Calculated properties

With HSE12s, we obtain for the (110) surface of Ti5CN4 [I4/mmm] (8.4 Å film) a work function of 2.77 eV.
Calculations on a (11-20) slab of PtNiO2 (approximately 7 Å thick, indexed in the ordered unit cell, with Co on the outermost Ni sites) with PBEsol yield a work function of 4.67 eV.
Calculations on the (100) surface plane of LaRu2GeP [I4mm] (4.1 Å slab) with LDA yield a work function of 4.39 eV.
Calculations on the (101) surface plane of θ-Al2Cu (9.4 Å slab) with LDA yield a work function of 4.71 eV.
Calculations on the (11-20) surface plane of LaYP2 [R-3m] (10.2 Å slab) with r²SCAN+SOC yield a work function of 3.53 eV.
With HSE06, we obtain for a (0001) film of IrZn2Ge (about 8 Å thick (on the ordered crystal's own axes)) (remark: doubtful) a work function of 3.86 eV.
With r2SCAN, we obtain for the (11-20) surface plane of WCuAl [P3112] (8.8 Å slab) a work function of 4.43 eV.
Calculations on the (001) surface plane of Au5Ag6Cu [Immm] (6.0 Å slab) with HSE06 yield a work function of 4.46 eV.
With TM, we obtain for the (0001) surface plane of PtAg [R-3m] (9.4 Å slab) a work function of 4.81 eV.
Calculations on the (11-20) surface plane of CuIrS2 [R-3m] (3.6 Å slab) with rev-vdW-DF2 yield a work function of 4.95 eV.
With HSE06, we obtain for the (10-11) surface plane of Rh2Ni3 [R-3m] (6.7 Å slab) (remark: doubtful) a work function of 4.35 eV.
Calculations on the (110) surface plane of Ti4Al5 [I4/mmm] (12.2 Å slab) with PBEsol yield a work function of 4.44 eV.
Calculations on the (100) surface plane of Ir8Cu [I4/mmm] (4.0 Å slab) with r2SCAN yield a work function of 4.86 eV.
With HSE06, we obtain for the (010) surface of Co4Ni [Immm] (5.2 Å film) (remark: doubtful: the cells may be in different spin or electronic states, so their differences needn't come from the stated change) a work function of 4.27 eV.
With HSE06, we obtain for the (100) surface plane of Sc3Mo4 [I4/mmm] (7.9 Å slab) a work function of 3.37 eV.
Calculations on a (110) slab of MoPtPd (approximately 11 Å thick, indexed in the ordered unit cell, with Ag on the outermost Pd sites) with PBEsol yield a work function of 5.14 eV.
With r²SCAN+SOC, we obtain for the (10-10) surface plane of Cs2BiF6 [P-3m1] (5.6 Å slab) a work function of 4.89 eV.
Calculations on the (110) surface plane of CaZnSn [F-43m] (4.7 Å slab) with r2SCAN yield a work function of 2.93 eV.
With PBEsol, we obtain for the (100) surface plane of NbRuAu [Cmcm] (7.6 Å slab) a work function of 4.25 eV.
With PBEsol, we obtain for the (11-20) surface of V4AuSiC2 [P-6m2] (7.3 Å film) a work function of 4.16 eV.
Calculations on the (10-10) surface plane of YZrP2 [R-3m] (6.6 Å slab) with HSE06 yield a work function of 3.77 eV.
Calculations on the (111) surface plane of Ca6Mg2N [Fm-3m] (11.8 Å slab) with HSE06 yield a work function of 3.38 eV.
Calculations on the (11-20) surface plane of V3Mo2 [R-3m] (6.3 Å slab) with r²SCAN+SOC yield a work function of 4.76 eV.
Calculations on the (11-20) surface plane of NaIrS2 [P-3m1] (3.6 Å slab) with HSE06 (remark: doubtful) yield a work function of 4.79 eV.
Calculations on the (10-10) surface plane of CaCu2Si [P63/mmc] (7.0 Å slab) with WC (remark: doubtful) yield a work function of 3.06 eV.
Calculations on the (110) surface plane of Cu3GeO4 [Pmn21] (8.3 Å slab) with PBEsol (remark: doubtful) yield a work function of 5.46 eV.
With vdW-DF2, we obtain for the (100) surface of SrAg2GaSi [I4mm] (6.7 Å film) a work function of 3.63 eV.
Calculations on the (11-20) surface of V4SnC2Se [P-6m2] (7.7 Å film) with HISS yield a work function of 4.36 eV.
Calculations on the (001) surface plane of YCo4Sn6 [I-42m] (9.3 Å slab) with r²SCAN+rVV10 yield a work function of 4.79 eV.
Calculations on the (101) surface of RhCo2 [P4/nmm] (10.0 Å film) with r2SCAN (remark: doubtful) yield a work function of 4.46 eV.
With PBEsol, we obtain for a (101) film of Ti3TaMn2 (about 11 Å thick (on the ordered crystal's own axes), with Cr for the outermost Mn) a work function of 3.78 eV.
With HSE06, we obtain for the (101) surface plane of CaCu4Zn2 [I4/mmm] (3.9 Å slab) (remark: doubtful) a work function of 4.15 eV.